{"compound": "SrCuSb", "space_group": "P63/mmc", "method": "the RPA on formation and cohesion (on PBEsol's orbitals)", "formation energy from exact exchange plus RPA correlation (EXX+RPA) [eV atom⁻¹]": -0.83, "cohesive energy E_coh from ACFDT-RPA [eV atom⁻¹]": 3.30}
{"compound": "ClI3Pt", "space_group": "P-1", "method": "r2SCAN+rVV10", "net magnetization [μB/atom]": 0.00}
{"compound": "LiNaO6Os2", "space_group": "Pc", "method": "r2SCAN meta-GGA", "density [g/cm³]": 8.06, "E_hull (compound itself excluded from the hull) [meV per atom]": 32, "cohesive energy per atom [eV atom⁻¹]": 5.04}
{"compound": "La2NiO6Ti", "space_group": "P21/m", "method": "DFT (PBE)", "net magnetization [μB/atom]": 0.00}
{"compound": "Ba4Fe3O12Ti", "space_group": "Cm", "method": "r2SCAN meta-GGA", "E_f [eV atom⁻¹]": -2.55}
{"compound": "Ag2KPbTe4", "space_group": "I4mm", "method": "r2SCAN meta-GGA", "E_f [eV atom⁻¹]": -0.41}
{"compound": "Cl4Li3Na", "space_group": "Pm-3m", "method": "DFT (PBE)", "E_f [eV atom⁻¹]": -1.82}
{"compound": "HoIr", "space_group": "Pm-3m", "method": "DFT (PBE)", "density [g/cm³]": 14.96, "E_hull (compound itself excluded from the hull) [meV per atom]": -17, "electronic density of states at the Fermi level N(E_F) [per eV per atom]": 0.44}
{"compound": "O4TaTi", "space_group": "I-4m2", "method": "r2SCAN meta-GGA", "density [g/cm³]": 6.49, "cohesive energy per atom [eV atom⁻¹]": 7.10, "electronic density of states at the Fermi level N(E_F) [per eV per atom]": 0.26}
{"compound": "K2Lu4Nb2O13Rb2", "space_group": "C2/c", "method": "r2SCAN meta-GGA", "volume [Å3/atom]": 15.1}
{"compound": "Cl2RbTl", "space_group": "Fm-3m", "method": "HSE06 hybrid DFT", "calculated minimum direct band gap [eV]": 5.27}
{"compound": "KRbS", "space_group": "Pnma", "method": "r2SCAN meta-GGA", "calculated minimum direct band gap [eV]": 2.86}